Simulation summary

3C-carborundum, Ca atom occupying a Si lattice site (Ca$_\text{Si}$), net charge -1, 1 unpaired e⁻, 1E20 defects/cc, free-carrier scattering omitted
functional: HSE06 (partly with r²SCAN force constants) + T-matrix and Boltzmann transport
remark: the same calculation in r2SCAN missed its lab check on dopants that give free carriers; the defect's scattering is probably a little low; leaves out scattering by the defect's spin or reorientation; from a small supercell, whose images affect the defect strongly
mean phonon-defect scattering rate (2 THz): 0.58 ns⁻¹
mean phonon-defect scattering rate (3 THz): 4.7 ns⁻¹
mean phonon-defect scattering rate (4 THz): 56 ns⁻¹
mean phonon-defect scattering rate (6 THz): 240 ns⁻¹
mean phonon-defect scattering rate (8 THz): 120 ns⁻¹
mean phonon-defect scattering rate (12 THz): 75 ns⁻¹

zinc-blende InP (F-43m), As on P's site, neutral, 1e20 defects/cm³
functional: r²SCAN + T-matrix and Boltzmann transport
remark: this method missed its lab check
mean phonon-defect scattering rate (0.5 THz): 0.0086 ns⁻¹
mean phonon-defect scattering rate (1 THz): 0.24 ns⁻¹
mean phonon-defect scattering rate (1.5 THz): 5.6 ns⁻¹
mean phonon-defect scattering rate (2 THz): 18 ns⁻¹
mean phonon-defect scattering rate (3 THz): 8.7 ns⁻¹

indium monoarsenide, Li atom occupying an In lattice site (Li$_\text{In}$), net charge -2 per defect, number density 1 x 10^20/cm^3, scattering by free charge carriers excluded
functional: r²SCAN + T-matrix and Boltzmann transport
remark: this method missed its lab check on dopants that give free carriers; the defect's scattering is probably a little low; the change in the bonds probably reaches beyond the atoms calculated; the host's gap nearly or wholly closes in this functional
mean phonon-defect scattering rate (0.5 THz): 0.22 ns⁻¹
mean phonon-defect scattering rate (1 THz): 7.0 ns⁻¹
mean phonon-defect scattering rate (1.5 THz): 44 ns⁻¹
mean phonon-defect scattering rate (2 THz): 73 ns⁻¹

alpha-aluminum(III) oxide (R$\bar{3}$c, No. 167), S atom occupying an O lattice site (S$_\text{O}$), neutral, defect concentration 1 × 10²⁰ cm⁻³
functional: HSE06 (partly with r²SCAN force constants) + T-matrix and Boltzmann transport
remark: the same calculation in r2SCAN missed its lab check
mean phonon-defect scattering rate (2 THz): 0.34 ns⁻¹
mean phonon-defect scattering rate (3 THz): 1.9 ns⁻¹
mean phonon-defect scattering rate (4 THz): 7.6 ns⁻¹
mean phonon-defect scattering rate (6 THz): 140 ns⁻¹
mean phonon-defect scattering rate (8 THz): 150 ns⁻¹
mean phonon-defect scattering rate (12 THz): 160 ns⁻¹

wurtzite ZnO (P63mc), interstitial H, charge +1, no free-carrier scattering, 1e20 defects/cm³
functional: HSE06 (partly with r²SCAN force constants) + T-matrix and Boltzmann transport
remark: the same calculation in r2SCAN missed its lab check on dopants that give free carriers; the defect's scattering is probably a little low; the longest shear waves are probably too slow; rough, as an atom is too loosely held to be harmonic
mean phonon-defect scattering rate (0.5 THz): 0.17 ns⁻¹
mean phonon-defect scattering rate (1 THz): 3.8 ns⁻¹

β-Ga2O3 (C2/m), F on O's site, threefold (two octahedral Ga neighbors) O site, charge +1, no free-carrier scattering, 1e20 defects/cm³
functional: HSE06 (partly with r²SCAN force constants) + T-matrix and Boltzmann transport
remark: the same calculation in r2SCAN missed its lab check on dopants that give free carriers; the defect's scattering is probably a little low
mean phonon-defect scattering rate (1.5 THz): 0.57 ns⁻¹
mean phonon-defect scattering rate (2 THz): 2.6 ns⁻¹
mean phonon-defect scattering rate (3 THz): 17 ns⁻¹
mean phonon-defect scattering rate (4 THz): 34 ns⁻¹
mean phonon-defect scattering rate (6 THz): 47 ns⁻¹

MgO (Fm-3m), vacancy on O's site, neutral, 1e20 defects/cm³
functional: HSE06 (partly with r²SCAN force constants) + T-matrix and Boltzmann transport
remark: the same calculation in r2SCAN missed its lab check; the change in the bonds probably reaches beyond the atoms calculated; a lower structure may have been missed; this charge state may not be the stable one
mean phonon-defect scattering rate (2 THz): 0.23 ns⁻¹
mean phonon-defect scattering rate (3 THz): 1.1 ns⁻¹
mean phonon-defect scattering rate (4 THz): 3.0 ns⁻¹
mean phonon-defect scattering rate (6 THz): 16 ns⁻¹
mean phonon-defect scattering rate (8 THz): 49 ns⁻¹
mean phonon-defect scattering rate (12 THz): 54 ns⁻¹

zinc-blende GeSi (F-43m), V on Ge's site, ordered model, charge -1, 2 unpaired electrons, no free-carrier scattering, 1e20 defects/cm³
functional: PBEsol (partly with r²SCAN force constants) + T-matrix and Boltzmann transport
remark: the same calculation in r2SCAN missed its lab check on dopants that give free carriers; leaves out scattering by the defect's spin or reorientation; from a small supercell, whose images affect the defect strongly; the real, disordered material conducts heat much less well
mean phonon-defect scattering rate (0.5 THz): 0.053 ns⁻¹
mean phonon-defect scattering rate (1 THz): 0.96 ns⁻¹
mean phonon-defect scattering rate (1.5 THz): 6.8 ns⁻¹
mean phonon-defect scattering rate (2 THz): 61 ns⁻¹
mean phonon-defect scattering rate (3 THz): 80 ns⁻¹
mean phonon-defect scattering rate (4 THz): 62 ns⁻¹